{"formula": "monoclinic HfO₂", "sg": "No. 14", "case": "indium-on-hafnium substitution complexed with an aluminum-on-hafnium substitution, charge -2, atom: O with 1 Al at 1.86 Å, 1 Hf at 2.08 Å and 1 In at 2.16 Å, 1.9 Å from the defect", "xc": "r2SCAN ΔSCF", "remark": "such values missed their lab check", "core-level O 1s binding-energy shift (relative to the same site in the perfect crystal) [eV]": -0.89, "core-level O 1s binding-energy shift (relative to the mean over O's sites in the perfect crystal) [eV]": -1.14, "initial-state part of the O 1s shift (relative to the same site in the perfect crystal) [eV]": -0.94, "final-state (screening) part of the O 1s shift (relative to the same site in the perfect crystal) [eV]": 0.05}
{"formula": "α-Al₂O₃", "sg": "No. 167", "case": "zirconium-on-aluminum substitution complexed with a lanthanum-on-aluminum substitution, charge +1, atom: O with 3 Al at 1.85 to 2.02 Å and 1 Zr at 2.01 Å, 2.0 Å from the defect", "xc": "PBEsol ΔSCF on r2SCAN geometries", "remark": "such values missed their lab check", "core-level O 1s binding-energy shift (relative to the perfect crystal) [eV]": 0.39}
{"formula": "amorphous HfO2 on amorphous SiO2", "case": "O atom (bonded to 3 Hf at 2.04 to 2.11 Å; 3.1 Å from the defect's centre; 2.1 Å into the amorphous HfO2 from the interface) at interstitial H (charge -1; 5.2 Å into the amorphous HfO2 from the interface) in a stack", "xc": "PBEsol ΔSCF on HSE06 geometries", "remark": "atoms' shifts narrowly missed their lab check; one small model of the interface; includes a wider rearrangement of the stack", "core-level O 1s binding-energy shift (relative to the same atom without the defect) [eV]": -0.43, "initial-state part of the O 1s shift (relative to the same atom without the defect) [eV]": -0.43, "final-state (screening) part of the O 1s shift (relative to the same atom without the defect) [eV]": 0.00}
{"formula": "amorphous HfO₂/monolayer WSe₂ stack", "case": "O atom (bonded to 2 Hf at 1.94 to 1.97 Å with an angle of 110°; 3.3 Å from the defect's centre; 1.3 Å into the amorphous HfO2 from the interface) at an O vacancy (charge 0; 4.2 Å into the amorphous HfO2 from the interface) in a stack", "xc": "HSE06 ΔSCF on HSE06+D3(BJ) geometries", "remark": "atoms' shifts narrowly missed their lab check; one small model of the interface", "core-level O 1s binding-energy shift (relative to the same atom without the defect) [eV]": -0.13}